Task: estimate the r²SCAN result for a neutral Pt vacancy in Pt2GeSn (space group Pmmn) (32-atom cell).
Answer: mean outward NN displacement Δr around the defect -0.053 Å and maximum host-atom displacement Δr_max 0.110 Å